| Crystal | Symmetry | Case | Method | Result |
|---|---|---|---|---|
| Bi3CdO5I | P21 | - | a learned potential, harmonic, on a structure that the potential relaxed and DFT didn't | lowest zone-center optical phonon frequency (MLIP, imaginary shown as negative) 28 cm^-1; ω_max(Γ) (MLIP, no LO-TO splitting) 568 cm^-1; minimum phonon frequency over cell-doubling q-points with a machine-learned interatomic potential (negative values denote imaginary frequencies) 12 cm^-1; frequency of the most unstable phonon mode with a machine-learned interatomic potential (negative, or 0 if all modes are stable) 0 cm^-1; highest phonon frequency from a machine-learned interatomic potential 594 cm^-1; first moment of the normalised phonon DOS from a machine-learned potential 234 cm^-1 |
| Li6BaZn2 | P-3m1 | element: Ba | PET-OMat, harmonic (on a structure that the potential relaxed and DFT didn't) | lowest zone-center optical phonon frequency (MLIP, imaginary shown as negative) 34 cm^-1; ω_max(Γ) (MLIP, no LO-TO splitting) 375 cm^-1; minimum phonon frequency over cell-doubling q-points with a machine-learned interatomic potential (negative values denote imaginary frequencies) -14 cm^-1; frequency of the most unstable phonon mode with a machine-learned interatomic potential (negative, or 0 if all modes are stable) -39 cm^-1; highest phonon frequency from a machine-learned interatomic potential 386 cm^-1 |
| KHg2 | P6/mmm | - | PET-OMAD, harmonic (on a structure that the potential relaxed and DFT didn't) | lowest zone-center optical phonon frequency (MLIP, imaginary shown as negative) 33 cm^-1; ω_max(Γ) (MLIP, no LO-TO splitting) 111 cm^-1; minimum phonon frequency over cell-doubling q-points with a machine-learned interatomic potential (negative values denote imaginary frequencies) -28 cm^-1; frequency of the most unstable phonon mode with a machine-learned interatomic potential (negative, or 0 if all modes are stable) -28 cm^-1; highest phonon frequency from a machine-learned interatomic potential 145 cm^-1 |
| TlCaF3 | R-3 | - | a learned potential, harmonic, on a structure that the potential relaxed and DFT didn't | lowest zone-center optical phonon frequency (MLIP, imaginary shown as negative) 42 cm^-1; ω_max(Γ) (MLIP, no LO-TO splitting) 361 cm^-1; minimum phonon frequency over cell-doubling q-points with a machine-learned interatomic potential (negative values denote imaginary frequencies) 22 cm^-1; frequency of the most unstable phonon mode with a machine-learned interatomic potential (negative, or 0 if all modes are stable) 0 cm^-1; highest phonon frequency from a machine-learned interatomic potential 445 cm^-1; first moment of the normalised phonon DOS from a machine-learned potential 191 cm^-1 |